## trigonal MnAgRbBr6 [P312]
r2SCAN+U+rVV10 results
EFG V_zz (Rb): -2.20 ×10²¹ V/m²
asymmetry parameter of the electric field gradient at Rb: 0.00
absolute value of eQV_zz/h at the rubidium nucleus: 7.10 MHz
highest NQR transition frequency for Rb: 3.55 MHz
EFG V_zz (Ag): 1.16 ×10²¹ V/m²
asymmetry parameter of the electric field gradient at Ag: 0.00

## SrLaCu2Sb2 [P-3m1]
r2SCAN+rVV10 results
EFG V_zz (Sr): -1.12 ×10²¹ V/m²
asymmetry parameter of the electric field gradient at Sr: 0.00
absolute value of eQV_zz/h at the strontium nucleus: 8.23 MHz
highest NQR transition frequency for Sr: 1.37 MHz
EFG V_zz (La): 0.68 ×10²¹ V/m²
asymmetry parameter of the electric field gradient at La: 0.00

## tetragonal In8MgSr2 [P4/mmm]
r2SCAN results
EFG V_zz (Sr): -0.87 ×10²¹ V/m²
asymmetry parameter of the electric field gradient at Sr: 0.00
absolute value of eQV_zz/h at the strontium nucleus: 6.42 MHz
highest NQR transition frequency for Sr: 1.07 MHz
EFG V_zz (Mg): -0.35 ×10²¹ V/m²
asymmetry parameter of the electric field gradient at Mg: 0.00

## rhombohedral ThCe3Cs3Te8 [R-3m]
r2SCAN+rVV10 results
EFG V_zz (Cs): -7.91 ×10²¹ V/m²
asymmetry parameter of the electric field gradient at Cs: 0.46
absolute value of eQV_zz/h at the cesium nucleus: 0.656 MHz
highest NQR transition frequency for Cs: 0.138 MHz
EFG V_zz (Th): 4.96 ×10²¹ V/m²
asymmetry parameter of the electric field gradient at Th: 0.00

## cubic ordered Sr0.75Ca0.25 [Pm-3m]
r2SCAN results
EFG V_zz (Sr): 0.42 ×10²¹ V/m²
asymmetry parameter of the electric field gradient at Sr: 0.00
absolute value of eQV_zz/h at the strontium nucleus: 3.10 MHz
highest NQR transition frequency for Sr: 0.516 MHz
EFG V_zz (Ca): 0.00 ×10²¹ V/m²

## tetragonal CuMnHf4 [P4/mmm]
r2SCAN results
EFG V_zz (Mn): -0.58 ×10²¹ V/m²
asymmetry parameter of the electric field gradient at Mn: 0.00
absolute value of eQV_zz/h at the manganese nucleus: 4.63 MHz
highest NQR transition frequency for Mn: 1.39 MHz
EFG V_zz (Cu): -3.70 ×10²¹ V/m²
asymmetry parameter of the electric field gradient at Cu: 0.00

## hexagonal ZnAuAc [P63/mmc]
r2SCAN results
EFG V_zz (Ac): -2.12 ×10²¹ V/m²
asymmetry parameter of the electric field gradient at Ac: 0.00
EFG V_zz (Zn): 9.91 ×10²¹ V/m²
asymmetry parameter of the electric field gradient at Zn: 0.00
absolute value of eQV_zz/h at the zinc nucleus: 29.2 MHz
highest NQR transition frequency for Zn: 8.77 MHz

## triclinic CuC3H6S3I [P-1]
r2SCAN+rVV10 results
EFG V_zz (Cu): -3.25 ×10²¹ V/m²
asymmetry parameter of the electric field gradient at Cu: 0.07
absolute value of eQV_zz/h at the copper nucleus: 17.3 MHz
highest NQR transition frequency for Cu: 8.65 MHz
EFG V_zz (I): -22.7 ×10²¹ V/m²
asymmetry parameter of the electric field gradient at I: 0.68

## orthorhombic Ag5Mg7Ba [Imm2]
r2SCAN results
EFG V_zz (Ba): 3.29 ×10²¹ V/m²
asymmetry parameter of the electric field gradient at Ba: 0.59
absolute value of eQV_zz/h at the barium nucleus: 18.8 MHz
highest NQR transition frequency for Ba: 9.90 MHz

## tetragonal Ni2Tl2RbF7 [I4/mmm]
r2SCAN+U results
EFG V_zz (Ni): -1.85 ×10²¹ V/m²
asymmetry parameter of the electric field gradient at Ni: 0.00
absolute value of eQV_zz/h at the nickel nucleus: 7.25 MHz
highest NQR transition frequency for Ni: 3.62 MHz

## rhombohedral UBi2NaS6 [R3]
r2SCAN+rVV10 results
EFG V_zz (Na): 0.31 ×10²¹ V/m²
asymmetry parameter of the electric field gradient at Na: 0.00
absolute value of eQV_zz/h at the sodium nucleus: 0.782 MHz
highest NQR transition frequency for Na: 0.391 MHz

## triclinic C10H10Cl2N2OS [P-1]
r2SCAN+rVV10 results
EFG V_zz (O): -14.8 ×10²¹ V/m²
asymmetry parameter of the electric field gradient at O: 0.16
absolute value of eQV_zz/h at the oxygen nucleus: 9.16 MHz
highest NQR transition frequency for O: 2.73 MHz
EFG V_zz (S): 20.1 ×10²¹ V/m²
asymmetry parameter of the electric field gradient at S: 0.84